NaBiF6 [R-3]
functional: DFT (r2SCAN)
mean phonon frequency ⟨ω⟩ for Na atoms: 195 cm^-1
mean phonon frequency ⟨ω⟩ for Bi atoms: 149 cm^-1
mean phonon frequency ⟨ω⟩ for F atoms: 280 cm^-1

CuHg2BSe4 [I-4]
functional: DFT (r2SCAN)
arithmetic mean of the phonon frequencies: 173 cm^-1
Θ_D from the first moment of the phonon DOS: 332 K
maximum phonon gap: 274 cm^-1
zero-point energy (ZPE): 32.2 meV per atom
constant-volume specific heat capacity at 298 K: 0.232 J g⁻¹ K⁻¹

Cd4TeS3 [R3m]
functional: r2SCAN+rVV10
arithmetic mean of the phonon frequencies: 154 cm^-1
Θ_D from the first moment of the phonon DOS: 295 K
maximum phonon gap: 45 cm^-1
zero-point energy (ZPE): 28.6 meV per atom
constant-volume specific heat capacity at 298 K: 0.279 J g⁻¹ K⁻¹

CaC4O4 [I41/amd]
functional: DFT (r2SCAN)
mean phonon frequency ⟨ω⟩ for Ca atoms: 188 cm^-1
mean phonon frequency ⟨ω⟩ for C atoms: 854 cm^-1
mean phonon frequency ⟨ω⟩ for O atoms: 467 cm^-1

BaGdO2 [R-3m]
functional: DFT (r2SCAN)
arithmetic mean of the phonon frequencies: 216 cm^-1
Θ_D from the first moment of the phonon DOS: 415 K
maximum phonon gap: 67 cm^-1
zero-point energy (ZPE): 40.2 meV per atom
constant-volume specific heat capacity at 298 K: 0.274 J g⁻¹ K⁻¹

Ba2InTiS5 [Cmc21]
functional: r2SCAN+rVV10
mean phonon frequency ⟨ω⟩ for Ba atoms: 92 cm^-1
mean phonon frequency ⟨ω⟩ for In atoms: 127 cm^-1
mean phonon frequency ⟨ω⟩ for Ti atoms: 196 cm^-1
mean phonon frequency ⟨ω⟩ for S atoms: 222 cm^-1

BaV2F12 [C2]
functional: r2SCAN+rVV10
mean phonon frequency ⟨ω⟩ for Ba atoms: 93 cm^-1
mean phonon frequency ⟨ω⟩ for V atoms: 391 cm^-1
mean phonon frequency ⟨ω⟩ for F atoms: 317 cm^-1

AgS2O6F2 [P21/c]
functional: DFT (r2SCAN)
mean phonon frequency ⟨ω⟩ for Ag atoms: 129 cm^-1
mean phonon frequency ⟨ω⟩ for S atoms: 660 cm^-1
mean phonon frequency ⟨ω⟩ for O atoms: 504 cm^-1
mean phonon frequency ⟨ω⟩ for F atoms: 340 cm^-1

Sr2Bi2Ti2OF2 [I4/mmm]
functional: DFT (r2SCAN)
arithmetic mean of the phonon frequencies: 190 cm^-1
Θ_D from the first moment of the phonon DOS: 365 K
maximum phonon gap: 42 cm^-1
zero-point energy (ZPE): 35.3 meV per atom
constant-volume specific heat capacity at 298 K: 0.277 J g⁻¹ K⁻¹

Y3HfN4 [Cmmm]
functional: DFT (r2SCAN)
mean phonon frequency ⟨ω⟩ for Y atoms: 199 cm^-1
mean phonon frequency ⟨ω⟩ for Hf atoms: 130 cm^-1
mean phonon frequency ⟨ω⟩ for N atoms: 439 cm^-1

C14 YMg2 [P63/mmc]
functional: DFT (r2SCAN)
mean phonon frequency ⟨ω⟩ for Y atoms: 92 cm^-1
mean phonon frequency ⟨ω⟩ for Mg atoms: 195 cm^-1

scheelite-type YAsO4
functional: DFT (r2SCAN)
mean phonon frequency ⟨ω⟩ for Y atoms: 187 cm^-1
mean phonon frequency ⟨ω⟩ for As atoms: 333 cm^-1
mean phonon frequency ⟨ω⟩ for O atoms: 478 cm^-1

Ba3Fe2PtO9 [P63mc]
functional: r2SCAN+U
mean phonon frequency ⟨ω⟩ for Ba atoms: 106 cm^-1
mean phonon frequency ⟨ω⟩ for Fe atoms: 267 cm^-1
mean phonon frequency ⟨ω⟩ for Pt atoms: 193 cm^-1
mean phonon frequency ⟨ω⟩ for O atoms: 365 cm^-1

Ba3GaS4Br [Pnma]
functional: r2SCAN+rVV10
mean phonon frequency ⟨ω⟩ for Ba atoms: 83 cm^-1
mean phonon frequency ⟨ω⟩ for Ga atoms: 196 cm^-1
mean phonon frequency ⟨ω⟩ for S atoms: 208 cm^-1
mean phonon frequency ⟨ω⟩ for Br atoms: 95 cm^-1

SrEr2S4 [Pnma]
functional: DFT (r2SCAN)
mean phonon frequency ⟨ω⟩ for Sr atoms: 109 cm^-1
mean phonon frequency ⟨ω⟩ for Er atoms: 107 cm^-1
mean phonon frequency ⟨ω⟩ for S atoms: 230 cm^-1

Janus SnSeS [P3m1]
functional: r2SCAN+rVV10
mean phonon frequency ⟨ω⟩ for Sn atoms: 134 cm^-1
mean phonon frequency ⟨ω⟩ for Se atoms: 150 cm^-1
mean phonon frequency ⟨ω⟩ for S atoms: 234 cm^-1

inverse spinel NiIn2S4 [Imma]
functional: DFT (r2SCAN)
mean phonon frequency ⟨ω⟩ for Ni atoms: 155 cm^-1
mean phonon frequency ⟨ω⟩ for In atoms: 124 cm^-1
mean phonon frequency ⟨ω⟩ for S atoms: 249 cm^-1

Mg2ScNbO6 [R3]
functional: DFT (r2SCAN)
mean phonon frequency ⟨ω⟩ for Mg atoms: 321 cm^-1
mean phonon frequency ⟨ω⟩ for Sc atoms: 288 cm^-1
mean phonon frequency ⟨ω⟩ for Nb atoms: 253 cm^-1
mean phonon frequency ⟨ω⟩ for O atoms: 442 cm^-1

wurtzite-stannite Cu2ZnSiSe4
functional: DFT (r2SCAN)
mean phonon frequency ⟨ω⟩ for Cu atoms: 122 cm^-1
mean phonon frequency ⟨ω⟩ for Zn atoms: 138 cm^-1
mean phonon frequency ⟨ω⟩ for Si atoms: 350 cm^-1
mean phonon frequency ⟨ω⟩ for Se atoms: 163 cm^-1

BaAg6O4 [Pnna]
functional: DFT (r2SCAN)
mean phonon frequency ⟨ω⟩ for Ag atoms: 97 cm^-1
mean phonon frequency ⟨ω⟩ for Ba atoms: 98 cm^-1
mean phonon frequency ⟨ω⟩ for O atoms: 374 cm^-1

NiAlCrO4 [P4122]
functional: r2SCAN+U
mean phonon frequency ⟨ω⟩ for Ni atoms: 240 cm^-1
mean phonon frequency ⟨ω⟩ for Al atoms: 451 cm^-1
mean phonon frequency ⟨ω⟩ for Cr atoms: 327 cm^-1
mean phonon frequency ⟨ω⟩ for O atoms: 497 cm^-1

KV(SO4)2 [R-3]
functional: r2SCAN+U
mean phonon frequency ⟨ω⟩ for K atoms: 98 cm^-1
mean phonon frequency ⟨ω⟩ for V atoms: 295 cm^-1
mean phonon frequency ⟨ω⟩ for S atoms: 683 cm^-1
mean phonon frequency ⟨ω⟩ for O atoms: 516 cm^-1

ErAgPb [P-62m]
functional: DFT (r2SCAN)
arithmetic mean of the phonon frequencies: 89 cm^-1
Θ_D from the first moment of the phonon DOS: 170 K
maximum phonon gap: 0 cm^-1
zero-point energy (ZPE): 16.5 meV per atom
constant-volume specific heat capacity at 298 K: 0.152 J g⁻¹ K⁻¹

Rb3K2AuBi2 [R-3m]
functional: r2SCAN+rVV10
mean phonon frequency ⟨ω⟩ for Rb atoms: 59 cm^-1
mean phonon frequency ⟨ω⟩ for K atoms: 104 cm^-1
mean phonon frequency ⟨ω⟩ for Au atoms: 63 cm^-1
mean phonon frequency ⟨ω⟩ for Bi atoms: 61 cm^-1

Sr3Al2SnO9 [P-3m1]
functional: DFT (r2SCAN)
arithmetic mean of the phonon frequencies: 314 cm^-1
Θ_D from the first moment of the phonon DOS: 603 K
maximum phonon gap: 23 cm^-1
zero-point energy (ZPE): 58.5 meV per atom
constant-volume specific heat capacity at 298 K: 0.521 J g⁻¹ K⁻¹

Cd7ZnTe8 [F-43m]
functional: r2SCAN+rVV10
mean phonon frequency ⟨ω⟩ for Cd atoms: 96 cm^-1
mean phonon frequency ⟨ω⟩ for Zn atoms: 126 cm^-1
mean phonon frequency ⟨ω⟩ for Te atoms: 108 cm^-1

KLaS2 [R-3m]
functional: r2SCAN+rVV10
mean phonon frequency ⟨ω⟩ for K atoms: 122 cm^-1
mean phonon frequency ⟨ω⟩ for La atoms: 113 cm^-1
mean phonon frequency ⟨ω⟩ for S atoms: 199 cm^-1

MgHgZn2S4 [I-42m]
functional: DFT (r2SCAN)
mean phonon frequency ⟨ω⟩ for Mg atoms: 265 cm^-1
mean phonon frequency ⟨ω⟩ for Hg atoms: 60 cm^-1
mean phonon frequency ⟨ω⟩ for Zn atoms: 143 cm^-1
mean phonon frequency ⟨ω⟩ for S atoms: 257 cm^-1

Cs2HfI6 [Fm-3m]
functional: r2SCAN+rVV10
mean phonon frequency ⟨ω⟩ for Cs atoms: 43 cm^-1
mean phonon frequency ⟨ω⟩ for Hf atoms: 105 cm^-1
mean phonon frequency ⟨ω⟩ for I atoms: 74 cm^-1

ScHf6N8 [Fm-3m]
functional: DFT (r2SCAN)
mean phonon frequency ⟨ω⟩ for Sc atoms: 333 cm^-1
mean phonon frequency ⟨ω⟩ for Hf atoms: 146 cm^-1
mean phonon frequency ⟨ω⟩ for N atoms: 506 cm^-1

BaAg(CO3)2 [C2/c]
functional: DFT (r2SCAN)
arithmetic mean of the phonon frequencies: 499 cm^-1
Θ_D from the first moment of the phonon DOS: 957 K
maximum phonon gap: 350 cm^-1
zero-point energy (ZPE): 92.8 meV per atom
constant-volume specific heat capacity at 298 K: 0.453 J g⁻¹ K⁻¹

chalcopyrite CdGeAs2 [I-42d]
functional: r2SCAN+rVV10
mean phonon frequency ⟨ω⟩ for Cd atoms: 101 cm^-1
mean phonon frequency ⟨ω⟩ for Ge atoms: 187 cm^-1
mean phonon frequency ⟨ω⟩ for As atoms: 175 cm^-1